Computed values

With DFT-HSE06, we obtain for Bi$_{8}$Se$_{9}$ (space group R-3m, rhombohedral) a calculated band gap with SOC of 0.00 eV.
With DFT-r2SCAN, we obtain for Sr$_{2}$Rh$_{3}$Ge$_{5}$ (space group Ibam, orthorhombic) a L* (CIELAB colour) of 75, a color coordinate a* of 0.00, a yellowness (b*) of 7 and a C*$_{ab}$ of 7.
Calculations on La$_{2}$CoGaSn (space group P4/mmm, tetragonal) with DFT-r2SCAN yield a ⟨ε$_{2}$^inter⟩ (800–2500 nm) of 40.
Calculations on C$_{38}$H$_{38}$O$_{2}$ (space group P-1, triclinic) with r2SCAN+rVV10 yield a C–H nearest-neighbor distance of 1.08 angstrom, a closest C–C contact distance of 1.35 angstrom and a C–O nearest-neighbor distance of 1.36 angstrom.
Calculations on rutile CrO2 (space group P42/mnm) with r2SCAN+U yield a Pugh ratio (K/G) of 2.05, a speed of sound (longitudinal) of 9.06 km/s, a shear wave velocity of 4.93 km/s, a Debye sound velocity v$_{D}$ of 5.50 km/s, a Debye temp. of 773 K and a κ$_{L}$,min of 2.3 W m-1 K-1.
With DFT-r2SCAN, we obtain for Na3AgPu2S6 (space group C2/m) a V/N of 22.5 Å^3/atom.
Calculations on Lu$_{2}$MoO$_{6}$ (space group C2/c, monoclinic) with r2SCAN shifted to the HSE06 gap yield an absorption threshold for vertical transitions at α = 1 μm⁻¹ of 3.78 eV, a calculated blueshift of the absorption onset from the bandgap of 0.59 eV, an absorption threshold for vertical transitions at α = 10 μm⁻¹ of 4.28 eV, an optical absorption coefficient for vertical transitions at a wavelength of 589 nm of 0.00 per μm and an ideal solar cell efficiency for a 0.5 μm thick absorber with direct absorption only of 0.5 %.
With DFT-r2SCAN, we obtain for MnCu$_{7}$Zn$_{4}$ (space group P-1, triclinic) a Mn 3d orbital occupancy per atom of 5.6, an E$_{F}$-referenced center of mass of the occupied Mn 3d partial DOS of -3.28 eV, a Cu 3d orbital occupancy per atom of 9.8, an E$_{F}$-referenced center of mass of the occupied Cu 3d partial DOS of -3.32 eV, a Zn 3d orbital occupancy per atom of 10 and an E$_{F}$-referenced center of mass of the occupied Zn 3d partial DOS of -7.79 eV.
Calculations on Sr$_{2}$NiZn (space group R3m, rhombohedral) with r2SCAN+rVV10 yield an average Bader charge of Sr of 0.90 e, an average Bader charge of Ni of -1.14 e and an average Bader charge of Zn of -0.67 e.
Calculations on CaLa$_{3}$Ir (space group P-1, triclinic) with DFT-r2SCAN yield a Drude plasma energy ħΩ_p of 1.92 eV, a Fermi velocity v$_{F}$ (rms) of 2.24 ×10⁵ m/s, a ρ$_{0λ}$ product of 32.2 ×10⁻¹⁶ Ω m², a lowest plasma frequency ω$_{p}$ of 1.71 eV, a maximum plasma energy ħω_p of 2.13 eV and an electrical resistivity times electron mean free path (ρ·λ) for transport along the best axis of 27.6 ×10⁻¹⁶ Ω m².
With DFT-r2SCAN, we obtain for LaGa$_{4}$Al$_{2}$ (space group Immm, orthorhombic) an EFG V$_{zz}$ (La) of 1.10 ×10²¹ V/m², a (V$_{xx}$ − V$_{yy}$)/V$_{zz}$ at the La site of 0.10, a size of the La NMR quadrupolar coupling C$_{Q}$ of 5.46 MHz, a highest La NQR frequency of 1.17 MHz, an EFG V$_{zz}$ (Al) of -3.11 ×10²¹ V/m² and a (V$_{xx}$ − V$_{yy}$)/V$_{zz}$ at the Al site of 0.32.
With DFT-HSE06, we obtain for ordered Mg$_{0.5}$Cd$_{0.5}$Se (space group P3m1, trigonal) a calculated electronic band gap of 2.00 eV.
Calculations on NiCrO$_{4}$·H$_{2}$O (space group C2/c, monoclinic) with DFT-HSE06 yield a calculated electronic band gap of 3.31 eV.
Calculations on CrOF$_{3}$ (space group P4$_{1}$, tetragonal) with r2SCAN+U yield a m$_{e}$* (DOS) of 5.6 m0, a N$_{C}$ (300 K) of 3.3e+20 cm^-3, an energy difference from the first conduction band to the next with the same spin of 0.00 eV, an exchange splitting between the conduction band minima of the two spin channels of 0.84 eV, an effective hole mass of 23 m0 and a m$_{h}$* (DOS) of 15 m0.
With DFT-r2SCAN, we obtain for Au$_{6}$Zn$_{8}$Sn (space group R-3, rhombohedral) a Sn 5p orbital occupancy per atom of 3.4 and an E$_{F}$-referenced center of mass of the occupied Sn 5p partial DOS of -3.84 eV.
Calculations on RuPtAl$_{2}$ (space group P4/mmm, tetragonal) with DFT-r2SCAN yield a modulus of elasticity in shear of 124 GPa, a Young's modulus of elasticity of 313 GPa, a Poisson coefficient of 0.26, a ρ$_{calc}$ of 10.7 g/cm³, a bulk modulus under hydrostatic loading of 221 GPa and an A$_{U}$ of 0.07.
Calculations on Y3ScS6 (space group P21/m) with DFT-r2SCAN yield a distance to the convex hull of 12 meV per atom, an energy of cohesion of 5.76 eV atom⁻¹ and a ρ$_{calc}$ of 3.77 g/cm³.
Calculations on Ag6Zn2In (space group C2/c) with DFT-r2SCAN yield an Ag–Zn nearest-neighbor distance of 2.71 angstrom and an Ag–In nearest-neighbor distance of 2.88 angstrom.
Calculations on La$_{2}$ZnNiO$_{6}$ (space group R-3, rhombohedral) with r2SCAN+U yield an energy separation between the two highest valence bands of 0.01 eV.
Calculations on CaRe3(OH)3S4·3H2O (space group P-3) with r2SCAN+rVV10 yield a Re 5d orbital occupancy per atom of 5.4, an occupied Re 5d band center relative to the valence band maximum of -2.91 eV, an O 2p orbital occupancy per atom of 5.1, an occupied O 2p band center relative to the valence band maximum of -4.81 eV, a H 1s orbital occupancy per atom of 0.3 and an occupied H 1s band center relative to the valence band maximum of -7.87 eV.
With DFT-r2SCAN, we obtain for Yb$_{2}$Ni$_{12}$P$_{7}$ (space group P-6, hexagonal) a width of the hyperbolic region of 0.00 eV and a ⟨ε$_{2}$^inter⟩ (800–2500 nm) of 38.
Calculations on Sc$_{3}$Rh$_{2}$Pt (space group P4/mmm, tetragonal) with DFT-r2SCAN yield a single-crystal elastic constant C11 of 190 GPa, a single-crystal elastic constant C12 of 118 GPa, a single-crystal elastic constant C13 of 149 GPa, a single-crystal elastic constant C33 of 148 GPa, a single-crystal elastic constant C44 of 56.3 GPa and a single-crystal elastic constant C66 of 58.3 GPa.
Calculations on AuSiAs (space group C2, monoclinic) with DFT-r2SCAN yield a distance to the convex hull of 46 meV per atom, an energy of cohesion of 3.78 eV atom⁻¹, a ρ$_{calc}$ of 8.02 g/cm³ and a SOC-corrected formation energy of -0.146 eV atom⁻¹.
With DFT-r2SCAN, we obtain for TiNiRhPt (space group Pmmm, orthorhombic) (remark: metallic, and in good metals electrons carry most of the heat) a Pugh ratio (K/G) of 1.88, a speed of sound (longitudinal) of 5.73 km/s, a shear wave velocity of 3.19 km/s, a Debye sound velocity v$_{D}$ of 3.56 km/s, a Debye temp. of 444 K and a κ$_{L}$,min of 1.2 W m-1 K-1.